First-principles data

CIn [P63/mmc], (0001) face, thickness t = 10.0 Å
functional: r2SCAN
electron work function: 4.27 eV

TiGeSi [C2/c], (001) surface, 8.6 Å film
functional: revPBE
electron work function: 3.49 eV

AgAu2Pt3 [Amm2], (010) face, thickness t = 5.5 Å
functional: PBEsol
electron work function: 5.34 eV

BrFeMnP [Pmm2], 2D slab, 4 monolayers
functional: LDA
remark: doubtful
electron work function: 5.29 eV

NbN (niobium nitride), (11-20) slab, thickness ≈ 7 Å
functional: PBEsol
electron work function: 4.12 eV

half-Heusler AuLuSn, (110) face, thickness t = 7.1 Å
functional: PBE
electron work function: 4.20 eV

MgHgS2 [P4/mmm], (110) surface, 16.3 Å film
functional: r2SCAN
electron work function: 4.89 eV

AuPdZn2 [Fm-3m], (110) face, thickness t = 8.8 Å
functional: r2SCAN
electron work function: 4.82 eV

AlCu [Pmmn], (001) face, thickness t = 10.3 Å
functional: PBE+D4
electron work function: 4.27 eV

HfSiSe (hafnium silicon selenide) [P4/nmm], (100) face, thickness t = 5.4 Å
functional: HSEsol
remark: doubtful
electron work function: 4.57 eV

Bi2S3 (bismuth sulfide), P substituting for S (3-fold site) in a sheet, 16.7% P doping
functional: LAK
remark: doubtful
electron work function: 6.63 eV

HfNi, (001) slab, approximately 10 Å thick, with Ti on the outermost Hf sites
functional: PBE+SOC
electron work function: 3.47 eV

ZrN (zirconium nitride), (10-10) slab, approximately 8 Å thick, with Ta on the outermost Zr sites
functional: HSE06
remark: doubtful: this k-mesh is coarse for a metal
electron work function: 3.72 eV

Hf (hafnium), (11-20) slab, approximately 10 Å thick, with Nb on the outermost Hf sites
functional: PBEsol
electron work function: 4.00 eV

WC-type tantalum nitride, (11-20) face, thickness t = 7.4 Å
functional: r2SCAN+SOC
electron work function: 4.58 eV
expt.: TaN (phase not stated): work function = 4.3 eV (film, approximate, gate metal)

C4Si3Ti [P3m1], (11-20) face, thickness t = 4.7 Å
functional: PBEsol
electron work function: 4.79 eV

ClFe2P [P4mm], 2D slab, 1-layer
functional: PBE
remark: doubtful
electron work function: 4.26 eV

L10 iron palladium [P4/mmm], (110) face, thickness t = 3.8 Å
functional: PBE
electron work function: 4.62 eV

ordered Ta0.5Nb0.5Tc, (110) slab, thickness ≈ 9 Å
functional: PBE
electron work function: 4.55 eV

ε-dititanium nitride [P42/mnm], (100) face, thickness t = 7.4 Å
functional: PBE
electron work function: 3.29 eV

Nb2W3 [C2/m], (110) surface, 12.8 Å film
functional: PBEsol
electron work function: 4.39 eV

MoNiSi [F-43m], (110) face, thickness t = 7.9 Å
functional: PBE
electron work function: 4.68 eV

FeMn2Ni [P4mm], (110) face, thickness t = 3.5 Å
functional: LDA
electron work function: 4.77 eV

orthorhombic palladium monogermanide, (010) face, thickness t = 7.2 Å
functional: PBEsol
electron work function: 4.59 eV

PTe2TiZr, 2D slab
functional: PBE
electron work function: 4.99 eV

MoN2V [P-3m1], (10-10) face, thickness t = 7.2 Å
functional: r2SCAN
electron work function: 4.38 eV

IrNa4O4 [I4/m], (001) face, thickness t = 4.7 Å
functional: PW91
electron work function: 2.90 eV

9R lithium, (11-20) face, thickness t = 6.1 Å
functional: PBEsol
electron work function: 3.04 eV
expt.: Li (phase not stated): work function = 2.9 eV (polycrystal, not well substantiated, field emission)

ordered RuGe0.5Si0.5 [P21], (001) face, thickness t = 9.6 Å
functional: PBE
electron work function: 4.52 eV

CoNiRu [Imm2], (010) face, thickness t = 3.5 Å
functional: PBEsol
electron work function: 5.14 eV

C2Pb3Si, neutral Si-on-Pb antisite (next to 1 Si) in a sheet, calculated in a cell of 24 atoms
functional: PBEsol
remark: doubtful
electron work function: 4.63 eV

BiCu2Ga [P-6m2], (11-20) face, thickness t = 8.1 Å
functional: PBEsol
electron work function: 4.52 eV